First-principles data

* In2Pd in Im-3m, #229: DFT (r2SCAN) net magnetization 0.0 μB per atom
* In2GaAlAs4 in I-4: r2SCAN+rVV10 net magnetization 0.0 μB per atom
* NbCo6Te3 in P2_1/m, #11: DFT (r2SCAN) (remark: the magnetic order is undecided) net magnetization 0.3 μB per atom
* Cu24Sr7LiO32 in Cmm2, #35: r2SCAN+U (remark: the magnetic order is undecided) net magnetization 0.0 μB per atom
* Ta2La9PoO21 in P1, #1: r2SCANh net magnetization 0.0 μB per atom
* OsC3O3Cl2 in P3_1, #144: PBE0 net magnetization 0.0 μB per atom
* HgMgS2 in P-4m2, #115: r2SCAN+rVV10 net magnetization 0.0 μB per atom
* Ni14Nb2Ta2TiTe in I-4m2, #119: DFT (r2SCAN) net magnetization 0.0 μB per atom
* Z phase (NbCrN): DFT (r2SCAN) net magnetization 0.0 μB per atom
* Pt4Sc3YSb4 in P-43m, #215: r2SCAN+rVV10 net magnetization 0.0 μB per atom
* FeNdBa2O6 in Fm-3m, #225: r2SCAN+U (remark: 4f moments left out) net magnetization 0.0 μB per atom
* Hg3B2F12 in P6_3, #173: HSE06+D3 net magnetization 0.0 μB per atom
* MoCs2S4 in Pnma, #62: r2SCAN+rVV10 net magnetization 0.0 μB per atom
* TiSi2-type TiGe2: DFT (LDA) net magnetization 0.0 μB per atom
* MgBa2Se3 in Pnma, #62: r2SCAN+rVV10 net magnetization 0.0 μB per atom
* TlGa5(OH)6F12 in P-1: DFT (r2SCAN) net magnetization 0.0 μB per atom
* Fe2CoB in Pnma: DFT (r2SCAN) net magnetization 1.6 μB per atom
* Ta2Sc4C5 in P-3m1, #164: DFT (r2SCAN) (remark: the magnetic order is undecided) net magnetization 0.0 μB per atom
* B15PN16 in P6_3mc, #186: HSE06+D3 net magnetization 0.0 μB per atom
* RhMgLiF6 in P4_2nm, #102: DFT (r2SCAN) net magnetization 0.0 μB per atom
* BaMn2Co4Ge2 in P4/mmm: DFT (r2SCAN) (remark: the magnetic order is undecided) net magnetization 1.2 μB per atom
* KTa4Si8N16 in P-6m2: DFT (r2SCAN) net magnetization 0.0 μB per atom
* Hf3WMoP6O24 in R3, #146: r2SCANh net magnetization 0.0 μB per atom
* LaB7C3N4 in P6_3/m, #176: DFT (r2SCAN) net magnetization 0.0 μB per atom
* In3GaAl4As8 in P-4: DFT (r2SCAN) net magnetization 0.0 μB per atom
* Sn3CaO7 in P-1, #2: DFT (r2SCAN) net magnetization 0.0 μB per atom
* Y3Zr3CoSn2 in P-62m: DFT (r2SCAN) net magnetization 0.4 μB per atom
* GaTc3Sc2 in P6_3/mmc, #194: DFT (PBEsol) net magnetization 0.0 μB per atom
* Mn4(OH)9F7·H2O in P1, #1: r2SCAN+rVV10 net magnetization 0.0 μB per atom
* Hf26O49Se3 in P1, #1: DFT (r2SCAN) net magnetization 0.0 μB per atom
* Pb2As2O7 in C2, #5: DFT (r2SCAN) net magnetization 0.0 μB per atom
* Ge(SO3)(SeO3) in P213: r2SCAN+rVV10 net magnetization 0.0 μB per atom